Computed values

| Compound | Case | Theory | Remark | Molecular adsorption energy (negative if bound) [eV] |
|---|---|---|---|---|
| amorphous SiO₂ film surface with an areal OH density of 4.1/nm² | bis(tert-butylimido)bis(dimethylamido)molybdenum adsorbed on a full inhibitor layer of bis(dimethylamino)dimethylsilane (bound by SiMe2(NMe2)2 + H* → SiC4H12N* + C2H7N; 2.1 per nm²), 1.45 nm² cell | HSE06-D3(BJ)//r2SCAN+rVV10 | not checked against measurements; one patch of a glass that a learned potential made; the slab has a lower form | -0.87 |
| clean tungsten (110) surface | H2 adsorbed on a full inhibitor layer of 3-hexyne (bound by hexyne → C6H9* + ½ H2; 3.4 per nm²), 1.48 nm² cell | optB88-vdW//r2SCAN+rVV10 | r2SCAN+rVV10 missed its lab check on layers' densities and losses | -0.24 |
| amorphous Si₃N₄ with surface densities of 4.3 NH₂ and 4.3 NH per nm² | SiH4 adsorbed, 1.16 nm² cell | optB88-vdW//r2SCAN+rVV10 | not checked against measurements; one patch of a glass that a learned potential made; the slab has a lower form | -0.44 |
| amorphous HfO2 with 6.7 OH per nm² | tetrakis(dimethylamido)hafnium adsorbed on a full inhibitor layer of (dimethylamino)trimethylsilane (bound by SiMe3(NMe2) + H* → SiC3H9* + C2H7N; 2.5 per nm²), less one molecule per cell,, 1.19 nm² cell | r2SCAN+rVV10 | not checked against measurements; one patch of a glass that a learned potential made | -1.04 |
| clean copper (111) surface | butyltrihydroxysilane adsorbed, 0.88 nm² cell | RPBE//r2SCAN+rVV10 | not checked against measurements; crowded by its periodic images | 0.54 |
| clean ruthenium (0001) surface | tricarbonyl(trimethylenemethane)ruthenium adsorbed on a full inhibitor layer of thiophene (bound by thiophene → C4H4S*; 2.5 per nm²), less one molecule per cell,, 1.57 nm² cell | rev-vdW-DF2//r2SCAN+rVV10 | not checked against measurements; it binds more strongly between the inhibitors | -0.67 |
| amorphous Al₂O₃ film surface with an areal OH density of 7.2/nm² | SiHCl3 adsorbed, 1.11 nm² cell | HSE06-D3(BJ)//r2SCAN+rVV10 | not checked against measurements; includes a surface proton's move; one patch of a glass that a learned potential made; the slab has a lower form | -1.19 |
| clean molybdenum (110) surface | CF3C2H4SH adsorbed, 1.12 nm² cell | RPBE//r2SCAN+rVV10 | not checked against measurements | -0.75 |
| clean cobalt (0001) surface | HfCl4 adsorbed on a full inhibitor layer of acetylacetone (enol) (bound by Hacac → C5H7O2* + ½ H2; 2.7 per nm²), 1.47 nm² cell | optB88-vdW//r2SCAN+rVV10 | not checked against measurements | -0.50 |
| clean TiN(100) | MoCl5 adsorbed on a full inhibitor layer of methanethiol (bound by MeSH → CH3S* + ½ H2; 6.2 per nm²), 1.78 nm² cell | optB88-vdW//r2SCAN+rVV10 | not checked against measurements; it binds more strongly between the inhibitors; its electronic state is in doubt; the adsorbed precursor is ionized, so this holds only at about one per cell | -1.39 |